Calculated properties

transition-state theory on optB88-vdW//r²SCAN+rVV10 (no better than guessing on published processes) run on bare Ru(0001) versus methylated amorphous SiO2 (a model of SiOCH), with 2.8 Si-CH3 and 1.4 OH per nm², initial uptake of (ethylcyclopentadienyl)(pyrrolyl)ruthenium after the inhibitor (dimethylamino)trimethylsilane (100 Pa; a layer with a one-molecule gap in each cell wherever it stays, which leaves SiOCH with none), precursor at 10 Pa (remark: r2SCAN+rVV10 missed its lab check on sticking probabilities; first steps on ideal surfaces, not a film's selectivity; one patch of a glass that a learned potential made; the slab may have a lower form; this approach missed its lab check on selectivity; uptake on Ru(0001) may be too high) finished: log10 of the uptake rate ratio of Ru(0001) to SiOCH at 150 °C = 10.0, log10 of the uptake rate ratio of Ru(0001) to SiOCH at 250 °C = 8.2, log10 of the uptake rate ratio of Ru(0001) to SiOCH at 350 °C = 7.0